Crystal; Space group; Case; Method; Remark; Result
monoclinic Ti39S40; Cm; -; DFT (PBEsol); -; "ρ 4.59 g cm⁻³; energy above the convex hull of competing phases 11 meV per atom; density of states at the Fermi energy 0.17 per eV per atom"
trigonal Sc2WO6; P321; -; DD-RSH-CAM with spin-orbit coupling; -; calculated DD-RSH-CAM minimum direct gap minus fundamental gap 0.12 eV
triclinic Mg11InSe8S4; P1; no spin; HSEsol; -; calculated energy gap 1.45 eV
rhombohedral Zr2PTe2; R-3m; -; r2SCAN+rVV10; -; "elastic shear modulus 30.2 GPa; Young's modulus 74.1 GPa"
PbSe; Cmcm; -; rev-vdW-DF2; -; net spin moment 0.00 μ_B/atom
tetragonal Ba2Sc3Sn2O2; I4/mmm; (103) facet; r2SCAN meta-GGA; -; surface energy γ 0.75 J m⁻²
NaScS2; R-3m; -; HSE06 hybrid DFT; -; net spin moment 0.00 μ_B/atom
tetragonal MnAuHg; I4mm; -; OFR2; -; net spin moment 1.45 μ_B/atom
orthorhombic zinc aluminum telluride; Pnma; (100) facet; r2SCAN+rVV10; -; surface energy γ 0.23 J m⁻²
triclinic Li3La8CuNb4O24; P-1; -; r2SCAN meta-GGA; -; "elastic shear modulus 49 GPa; Young's modulus 129 GPa"
trigonal Th2ZrN3; P-3m1; -; r2SCAN meta-GGA; -; "elastic shear modulus 108 GPa; Young's modulus 274 GPa"
monoclinic MgAl6SiP8; Pm; (023) facet; r2SCAN meta-GGA; -; surface energy γ 0.94 J m⁻²
rhombohedral NaLiNi2Ga3; R3m; -; r2SCAN meta-GGA; -; "elastic shear modulus 31.9 GPa; Young's modulus 77.7 GPa"
triclinic Nd8TaO4(AsO4)7; P1; -; r2SCAN meta-GGA; 4f moments left out; net spin moment 0.00 μ_B/atom
monoclinic K5ErMo4O16; C2/c; neutral oxygen vacancy; r2SCAN meta-GGA; 4f moments left out; change in net magnetic moment per vacancy 0.00 μ_B
hexagonal Rb4Y3BiO8; P6_3/mmc; -; r2SCAN+rVV10; -; "elastic shear modulus 48 GPa; Young's modulus 122 GPa"
orthorhombic K2LuHfO3N; Pnma; (001) facet; r2SCAN+rVV10; -; "ionisation potential from a semi-local functional 1.95 eV; electron affinity at the semilocal level -1.25 eV"
trigonal Ra3Hf8N12; P-3m1; -; r2SCAN meta-GGA; -; heat of formation -1.61 eV atom⁻¹
tetragonal Mg2Ti3Fe2; I4/mmm; -; r2SCAN meta-GGA; -; volume 16.7 Å³ per atom
Ca16AuTi15O48; P1; -; r2SCANh; -; volume 11.2 Å³ per atom
Al2VS4; P-3m1; -; r2SCAN+rVV10; -; "ρ 2.77 g cm⁻³; energy above the convex hull of competing phases 15 meV per atom; E_coh 4.80 eV atom⁻¹"
MnCo; Pm-3m; -; r2SCAN meta-GGA; -; "current spin polarisation (positive for majority spin) 84 %; ωp,min over all directions 5.40 eV; largest plasma energy ħω_p along any direction 5.40 eV; resistivity × mean free path (ρλ) 7.6 10⁻¹⁶ Ω m²; best-axis resistivity scaling figure of merit ρ0 × λ 7.6 10⁻¹⁶ Ω m²; worst-axis ρλ product 7.6 10⁻¹⁶ Ω m²"
orthorhombic SrZnTe2; Pnma; (210) facet; r2SCAN+rVV10; -; surface energy γ 0.39 J m⁻²
Li8Sr8Mg2Ga8Al13SiN31; P1; -; r2SCAN meta-GGA; -; heat of formation -1.08 eV atom⁻¹